Simulation summary

Crystal  Symmetry  Case  Functional  Valence band maximum below the vacuum level [eV]
AlWO4  Cmmm  (111) surface, ending in 2 O over AlW, from the bulk band edges  HSE06  5.4
CaY2ZrO6  R3  (11-20) surface, ending in O over O and O, from the bulk band edges  HSE06  7.3
LaY₃Se₆  P2₁/m, #11  (301̄) slab, top layer Se, then 2 Se, from the bulk band edges  HSE06  6.2
hafnium triselenide (HfSe₃)  P2₁/m, #11  (100) slab, top layer Se, then Se and Hf, from the bulk band edges  HSE06  5.4
V₂P₄S₁₃  P1̄, #2  (001) slab, top layer P, then S and 2 S, from the bulk band edges  r2SCAN+rVV10  5.7
ZrCoBi  F-43m  (100) surface, ending in half a plane of Co over ZrBi, from the bulk band edges  r2SCAN  4.1
NiGeO3  Pmma  (201) surface, ending in O over O and O, from the bulk band edges  HSE06  7.7
lanthanum disilicate (La₂Si₂O₇)  C2/m, #12  (311̄) slab, top layer Si, then LaO, from the bulk band edges  HSE06  6.7
BaZn3ScGaO7  P63mc  (10-10) surface, ending in 2 O over BaZnScO, from the bulk band edges  HSE06  6.5
Zn₂GeSiAs₄  I4̄, #82  (001) slab, top layer half a layer of ZnGe, then 2 As, from the bulk band edges  r2SCAN  4.5
TeSe2  C2  (201) surface, ending in half a plane of Te over Se, from the bulk band edges  r2SCAN+rVV10  5.1
Cu₃POSe₃  Cm, #8  (110) slab, top layer half a layer of Se, then CuSe, from the bulk band edges  HSE06  5.5
MgBr2  P-3m1  (0001) surface, ending in Br over Mg, from the bulk band edges  HSE06  8.0
double perovskite Y₂CoRuO₆  -  (010) slab, top layer half a layer of O, then half a layer of O and Y, from the bulk band edges  HSE06  6.2
BaCuSi2P3  P21/m  (001) surface, ending in Ba over 2 P, from the bulk band edges  r2SCAN  2.0
CdZnTeSe  Cc  (20-1) surface, ending in CdSe over ZnTe, from the bulk band edges  r2SCAN+rVV10  5.6